LaV$_3$O$_9$ in C222$_1$, No. 20; r2SCAN; O rms displacement from equilibrium along a, ⟨u_a²⟩^(1/2), at 298 K: 0.155 Å; RMS atomic displacement (O, b axis, 298 K): 0.156 Å; rms thermal displacement of O atoms parallel to c at 298 K: 0.171 Å
Zn$_2$MnS$_3$ in Cc, No. 9; r2SCAN; S rms displacement from equilibrium along a, ⟨u_a²⟩^(1/2), at 298 K: 0.097 Å; RMS atomic displacement (S, b axis, 298 K): 0.096 Å; rms thermal displacement of S atoms parallel to c at 298 K: 0.097 Å
HgCd$_2$SeS$_2$ in Cmc2$_1$, No. 36; r2SCAN+rVV10; Hg rms displacement from equilibrium along a, ⟨u_a²⟩^(1/2), at 298 K: 0.169 Å; RMS atomic displacement (Hg, b axis, 298 K): 0.191 Å; rms thermal displacement of Hg atoms parallel to c at 298 K: 0.196 Å; Cd rms displacement from equilibrium along a, ⟨u_a²⟩^(1/2), at 298 K: 0.149 Å; RMS atomic displacement (Cd, b axis, 298 K): 0.143 Å; rms thermal displacement of Cd atoms parallel to c at 298 K: 0.146 Å
SrAs$_2$S$_4$ in P1, No. 1; r2SCAN+rVV10; S rms displacement from equilibrium along a, ⟨u_a²⟩^(1/2), at 298 K: 0.135 Å; RMS atomic displacement (S, b axis, 298 K): 0.127 Å; rms thermal displacement of S atoms parallel to c at 298 K: 0.148 Å
CuS2F in C2221; r2SCAN+rVV10; Cu rms displacement from equilibrium along a, ⟨u_a²⟩^(1/2), at 298 K: 0.079 Å; RMS atomic displacement (Cu, b axis, 298 K): 0.155 Å; rms thermal displacement of Cu atoms parallel to c at 298 K: 0.107 Å; S rms displacement from equilibrium along a, ⟨u_a²⟩^(1/2), at 298 K: 0.085 Å; RMS atomic displacement (S, b axis, 298 K): 0.114 Å; rms thermal displacement of S atoms parallel to c at 298 K: 0.100 Å
NH$_4$BAsO$_4$F in Cc, No. 9; r2SCAN+rVV10; B rms displacement from equilibrium along a, ⟨u_a²⟩^(1/2), at 298 K: 0.086 Å; RMS atomic displacement (B, b axis, 298 K): 0.082 Å; rms thermal displacement of B atoms parallel to c at 298 K: 0.101 Å; As rms displacement from equilibrium along a, ⟨u_a²⟩^(1/2), at 298 K: 0.077 Å; RMS atomic displacement (As, b axis, 298 K): 0.074 Å; rms thermal displacement of As atoms parallel to c at 298 K: 0.094 Å
SrRuIrO$_6$ in P312, No. 149; r2SCAN; rms thermal displacement of O atoms parallel to c at 298 K: 0.101 Å; √⟨u_⊥c²⟩ of O at 298 K: 0.091 Å
Cu$_2$CdGeTeS$_3$ in Cm, No. 8; r2SCAN; S rms displacement from equilibrium along a, ⟨u_a²⟩^(1/2), at 298 K: 0.100 Å; RMS atomic displacement (S, b axis, 298 K): 0.101 Å; rms thermal displacement of S atoms parallel to c at 298 K: 0.098 Å
Mg$_2$ZnO$_3$ in Cc, No. 9; r2SCAN; O rms displacement from equilibrium along a, ⟨u_a²⟩^(1/2), at 298 K: 0.079 Å; RMS atomic displacement (O, b axis, 298 K): 0.079 Å; rms thermal displacement of O atoms parallel to c at 298 K: 0.079 Å
Ba2ScGaS5 in Cmc21; r2SCAN+rVV10; Ba rms displacement from equilibrium along a, ⟨u_a²⟩^(1/2), at 298 K: 0.085 Å; RMS atomic displacement (Ba, b axis, 298 K): 0.108 Å; rms thermal displacement of Ba atoms parallel to c at 298 K: 0.106 Å; Sc rms displacement from equilibrium along a, ⟨u_a²⟩^(1/2), at 298 K: 0.086 Å; RMS atomic displacement (Sc, b axis, 298 K): 0.095 Å; rms thermal displacement of Sc atoms parallel to c at 298 K: 0.094 Å
ZnGaAlF$_6$ in P312, No. 149; r2SCAN; rms thermal displacement of F atoms parallel to c at 298 K: 0.161 Å; √⟨u_⊥c²⟩ of F at 298 K: 0.135 Å
Cu2ZnHfS4 in I-42m; r2SCAN; rms thermal displacement of Cu atoms parallel to c at 298 K: 0.153 Å; √⟨u_⊥c²⟩ of Cu at 298 K: 0.134 Å; rms thermal displacement of Zn atoms parallel to c at 298 K: 0.116 Å; √⟨u_⊥c²⟩ of Zn at 298 K: 0.122 Å; rms thermal displacement of Hf atoms parallel to c at 298 K: 0.103 Å; √⟨u_⊥c²⟩ of Hf at 298 K: 0.097 Å
CaAu2F8 in I422; r2SCAN; rms thermal displacement of Ca atoms parallel to c at 298 K: 0.097 Å; √⟨u_⊥c²⟩ of Ca at 298 K: 0.109 Å; rms thermal displacement of Au atoms parallel to c at 298 K: 0.106 Å; √⟨u_⊥c²⟩ of Au at 298 K: 0.096 Å; rms thermal displacement of F atoms parallel to c at 298 K: 0.134 Å; √⟨u_⊥c²⟩ of F at 298 K: 0.132 Å
ZnSiAs2 in R3m; r2SCAN; rms thermal displacement of Zn atoms parallel to c at 298 K: 0.118 Å; √⟨u_⊥c²⟩ of Zn at 298 K: 0.115 Å; rms thermal displacement of Si atoms parallel to c at 298 K: 0.094 Å; √⟨u_⊥c²⟩ of Si at 298 K: 0.092 Å; rms thermal displacement of As atoms parallel to c at 298 K: 0.092 Å; √⟨u_⊥c²⟩ of As at 298 K: 0.098 Å
AgAlSiS4 in I-4; r2SCAN; rms thermal displacement of S atoms parallel to c at 298 K: 0.117 Å; √⟨u_⊥c²⟩ of S at 298 K: 0.105 Å
BaAgAuGeSe$_4$ in C2, No. 5; r2SCAN+rVV10; Se rms displacement from equilibrium along a, ⟨u_a²⟩^(1/2), at 298 K: 0.121 Å; RMS atomic displacement (Se, b axis, 298 K): 0.135 Å; rms thermal displacement of Se atoms parallel to c at 298 K: 0.124 Å